Computed values

rock-salt AgBr (space group Fm-3m)
functional: GGA-PBEsol
bulk modulus: 52 GPa
experiment: bulk modulus 40.7 GPa (298 K, adiabatic)

Nb3AsP2 (space group Cm), Cm order with 50% unlike pairs
functional: PET-OMAD-S (machine-learned potential)
bulk modulus: 170 GPa

BaCaSn2O6 (space group P4/mmm)
functional: rigid-ion Morse (force field)
bulk modulus: 156 GPa

CdMn3Se4 (space group P3m1)
functional: MACE-MPA-0 (machine-learned potential)
bulk modulus: 42 GPa

ReMoO6 (space group P4mm)
functional: PET-OMat-S (machine-learned potential)
bulk modulus: 161 GPa

InAlO3 (space group Pm-3m)
functional: r²SCAN
bulk modulus: 206 GPa

alpha-Fe
functional: r²SCAN
bulk modulus: 178 GPa
experiment: bulk modulus 169.8 GPa (293 K, soft)

HfWC2 (space group P4/mmm)
functional: MACE-MPA-0 (machine-learned potential)
bulk modulus: 340 GPa

Dy2CF2 (space group P-3m1)
functional: SevenNet-l3i5 (machine-learned potential)
bulk modulus: 110 GPa

Pt2GeSi (space group P21/m)
functional: MACE-MPA-0 (machine-learned potential)
bulk modulus: 171 GPa

Cd4SSeTe2 (space group C2/m)
functional: MACE-MPA-0 (machine-learned potential)
bulk modulus: 47 GPa

SnGe4 (space group R3m)
functional: MACE-MPA-0 (machine-learned potential)
bulk modulus: 63 GPa

LaSc2S4Cl (space group P4/mmm)
functional: GGA-PBEsol
bulk modulus: 59 GPa

In3P2Sb (space group P3m1)
functional: PET-OMAD-S+D3(BJ) (machine-learned potential)
bulk modulus: 60 GPa

Zr4CoCu (space group I422)
functional: MACE-MPA-0 (machine-learned potential)
bulk modulus: 112 GPa

KLiZrN2 (space group P-4m2)
functional: PET-OMat-S (machine-learned potential)
bulk modulus: 56 GPa

Pd2GeSi (space group P2_1/m)
functional: MACE-MPA-0 (machine-learned potential)
bulk modulus: 125 GPa

BaCaZr2O6 (space group Cmcm)
functional: rigid-ion Morse (force field)
bulk modulus: 166 GPa

HfNbSi2O8 (space group P2)
functional: SevenNet-l3i5 (machine-learned potential)
bulk modulus: 188 GPa

TiAgAl2 (space group P4/mmm)
functional: EAM (force field)
remark: doubtful: it relaxed to a cell whose proportions differ from the given one's by over 8%
bulk modulus: 83 GPa

Ga3Al3NP5 (space group Cm)
functional: MACE-MPA-0+D3(BJ) (machine-learned potential)
bulk modulus: 89 GPa

Sn2InN (space group P6_3/mmc)
functional: MACE-MPA-0 (machine-learned potential)
bulk modulus: 46 GPa

Li2Mg4CoAu (space group R-3m)
functional: MACE-MPA-0 (machine-learned potential)
bulk modulus: 48 GPa

Rb8GaNbO8 (space group C2/m)
functional: SevenNet-l3i5 (machine-learned potential)
bulk modulus: 17 GPa

Al (space group Fm-3m)
functional: r²SCAN
bulk modulus: 93 GPa
experiment: bulk modulus 70 GPa

VFePt3Ni3 (space group P-4m2)
functional: PET-OMat-S (machine-learned potential)
bulk modulus: 204 GPa

Ta2TiCo9 (space group P-3m1)
functional: SevenNet-l3i5 (machine-learned potential)
bulk modulus: 210 GPa

VTaSi2 (space group Pmmm)
functional: GGA-PBE
bulk modulus: 176 GPa

FeRhAl2 (space group Fm-3m), on the lattice of LiRhAl2
functional: PET-OMat-S (machine-learned potential)
bulk modulus: 110 GPa

B2 TiCu (space group Pm-3m)
functional: GGA-PBEsol
bulk modulus: 157 GPa

InGaSeTe (space group R3m)
functional: PBE+D3(BJ)
bulk modulus: 27 GPa

Sc2PCl3 (space group P4/mmm)
functional: MACE-MPA-0 (machine-learned potential)
bulk modulus: 55 GPa